Crystal, Symmetry, System, Functional, Remark, Result
Ti2Ge (titanium germanide), No. 129, "(001) slab, slab thickness = 14.2 Å", PBEsol, -, average DOS within approximately ±0.2 eV of the Fermi level 0.860 states/eV per atom
FeCl4, Cmmm, -, HSE06, -, theoretical largest spacing between adjacent energy levels near the Fermi level 0.769 eV; theoretical energy of the lowest unoccupied state relative to the highest occupied state 0.769 eV; largest local spin magnetic moment μ_spin 2.278 μB
TaBSe, No. 166, -, optB86b-vdW, -, average DOS within approximately ±0.4 eV of the Fermi level 0.201 states/eV per atom
Ba4Mo2SO7, C2/m, -, SOGGA, doubtful: it includes the strain energy of another functional's geometry, formation energy per atom -2.28 eV/atom
CaTi4O8 (calcium titanium oxide), No. 166, -, HSE06, -, average DOS within approximately ±0.4 eV of the Fermi level 0.273 states/eV per atom
MgZn7S5Se3, No. 156, "neutral sulfur on the selenium site (S_Se) (site 3 of 3), supercell of 48 atoms", HSE06, -, theoretical largest spacing between adjacent energy levels near the Fermi level 2.713 eV; theoretical energy of the lowest unoccupied state relative to the highest occupied state 2.713 eV
Y2InAlN4 (yttrium indium aluminum nitride), No. 6, "neutral vacancy on the indium sublattice (V_In), supercell of 32 atoms", GW (G0W0 from HSE06), doubtful, theoretical largest spacing between adjacent energy levels near the Fermi level 1.604 eV; theoretical energy of the lowest unoccupied state relative to the highest occupied state 1.604 eV
intermetallic Sr2Ni9Ga, No. 65, "substitutional tin on the gallium site (Sn_Ga), 1 of 4 replaced", PBEsol, -, average DOS within approximately ±0.4 eV of the Fermi level 1.319 states/eV per atom; near-E_F spin polarization -21.68 %; net magnetic moment of the simulation cell (spin only) 6.647 μB; largest local spin magnetic moment μ_spin 0.366 μB
intermetallic W4Ir5Zn, No. 123, -, HSE06, -, theoretical E_g 0.00 eV
intermetallic Mg4AuZn3(10-10) slab, No. 166, slab thickness = 6.6 Å, HSE03, doubtful: it includes the strain energy of another functional's geometry, specific surface energy 0.88 J/m2
ScTeI, Pmmn, "sheet, 3 layers", rVV10, -, ionization energy 5.34 eV
intermetallic YPd4Zn8, No. 12, "neutral vacancy on the palladium sublattice (V_Pd) (site 2 of 2), supercell of 26 atoms", r²SCAN, -, average DOS within approximately ±0.4 eV of the Fermi level 0.448 states/eV per atom
LaCo2, P6/mmm, "(11-20) surface, 3.9 Å film", HSE06, doubtful, work function φ 3.18 eV
Y6ZnSe5 (yttrium zinc selenide), No. 12, "neutral vacancy on the yttrium sublattice (V_Y) (site 1 of 2), 36-atom cell, chemical potentials of the pure elements", r²SCAN, -, energy of formation 2.04 eV
Y2AgSe (yttrium silver selenide), No. 63, -, optB86b-vdW, -, average DOS within approximately ±0.2 eV of the Fermi level 0.549 states/eV per atom
Ba3Hf2MnO9 (barium hafnium manganese oxide), No. 164, "neutral lithium interstitial defect (Li_i), supercell of 30 atoms", PBEsol, -, net magnetic moment of the simulation cell (spin only) 5 μB; largest local spin magnetic moment μ_spin 2.128 μB
Li14P2N6O3, No. 147, "neutral vacancy on the nitrogen sublattice (V_N), 25-atom cell, chemical potentials of the pure elements", MACE-MPA-0 (machine-learned potential), -, energy of formation 3.33 eV
intermetallic SrCaAuAl(110) slab, No. 38, slab thickness = 10.9 Å, MS-PBEl, -, theoretical E_g 0.00 eV
intermetallic MgLa3Al2, No. 123, "substitutional zinc on the aluminum site (Zn_Al), 1 of 8 replaced", OFR2, -, average DOS within approximately ±0.4 eV of the Fermi level 0.782 states/eV per atom
TiTaAlC (titanium tantalum aluminum carbide), No. 187, "substitutional vanadium on the titanium site, 1 of 8 replaced", PET-OMat-S (machine-learned potential), -, substitution energy 0.60 eV
CaPtAl, Pbcm, "(010) surface, 7.5 Å film", PBEsol, -, specific surface energy 1.43 J/m2
GaAl3P3Sb, No. 160, "substitutional arsenic on the phosphorus site (As_P), 16.7% As doping", B3LYP, -, theoretical largest spacing between adjacent energy levels near the Fermi level 1.800 eV; theoretical energy of the lowest unoccupied state relative to the highest occupied state 1.800 eV
intermetallic Sc5Co2In4, No. 55, -, r²SCAN+rVV10, -, V/N 19.3 A^3/atom
Sc3SeS2(001) slab, No. 71, slab thickness = 22.2 Å, PBEsol, -, specific surface energy 1.33 J/m2
ZrSe2, P63mc, "sheet, 4 layers", r²SCAN+rVV10, -, electron effective mass 0.40 m_0
BaCu2GeS3Se, No. 1, "neutral vacancy on the sulfur sublattice (V_S) (site 3 of 3), supercell of 32 atoms", r²SCAN, -, average outward displacement of the defect's nearest neighbors 0.289 Å; maximum host-atom displacement Δr_max 1.060 Å
chalcopyrite ZnGeSb2, -, -, rSCAN, doubtful: it includes the strain energy of another functional's geometry, formation energy per atom -0.05 eV/atom
PuI3, Cmcm, "sheet, 2 layers", rVV10, -, cleavage energy E_cl 0.32 J/m2
ScZrP2 (scandium zirconium phosphide), No. 166, "substitutional tantalum on the zirconium site (Ta_Zr), 1 of 7 replaced", OFR2, -, average DOS within approximately ±0.4 eV of the Fermi level 0.385 states/eV per atom
Cd2HgZn3Se6 (cadmium mercury zinc selenide), No. 8, "neutral mercury on the cadmium site (Hg_Cd) (site 1 of 2), 36-atom cell, chemical potentials of the pure elements", HSE06, -, energy of formation 0.92 eV
Sn5S6Se4, P3m1, "neutral Sn vacancy (site 2 of 5), 45-atom cell, from the pure elements", HSE06+D3(BJ), doubtful: it includes the strain energy of another functional's geometry, energy of formation 3.18 eV
Fe3Al2Si (iron aluminum silicide), No. 194, "(10-10) slab, slab thickness = 8.3 Å", r²SCAN, -, specific surface energy 1.92 J/m2